Q: What does DFT-r2SCAN give for trigonal Fe2Cr in P-3m1?
A: The small-sphere absorption in water over the 400–700 nm range is 8.9 μm²/μm³ and the small-sphere absorption in water over the 700–1350 nm range is 4.1 μm²/μm³.

Q: What does DFT-r2SCAN give for tetragonal Sn3InCu4Ca2 in P-4m2?
A: The small-sphere absorption in water over the 400–700 nm range is 23 μm²/μm³ and the small-sphere absorption in water over the 700–1350 nm range is 6.3 μm²/μm³.